Crystal; Symmetry; System; Method; Remark; Defect formation energy [eV]
cubic W6IrCo; Pm-3; neutral Ir on the W site (IrW), 32-atom cell, from the pure elements; r2SCAN+rVV10; -; -0.4
Zr3TiC2Sn2; P3m1; neutral Sn-on-Ti antisite, 32-atom cell, from the pure elements; optB88-vdW; doubtful: it includes the strain energy of another functional's geometry; 4.1
monoclinic MgGa2SnN4; Pm; neutral Mg-site vacancy (VMg), 32-atom cell, from the pure elements; DFT-r2SCAN; -; 6.7
orthorhombic Ti2Pd2InSb; Fdd2; neutral Pd interstitial (Pd_i), 24-atom cell, from the pure elements; r2SCAN-L; doubtful: it includes the strain energy of another functional's geometry; 0.1
monoclinic TiAl2Cl8; C2/c; neutral Ti-site vacancy (VTi), 44-atom cell, from the pure elements; SevenNet-l3i5+D3(BJ) (machine-learned potential); -; 0.4
Ti3Ru2Cu; P4/mmm; neutral Ti-on-Ru antisite, 24-atom cell, from the pure elements; r2SCAN+SOC; doubtful: it includes the strain energy of another functional's geometry; 2.2
tetragonal MgIn2Po4; I-4; neutral In-site vacancy (VIn) (site 2 of 2), 35-atom cell, from the pure elements; DFT-r2SCAN; -; 2.4
trigonal RaSr2S3; P-3m1; neutral Sr on the Ra site (SrRa), 24-atom cell, from the pure elements; DFT-HSE06; doubtful: it includes the strain energy of another functional's geometry; -0.3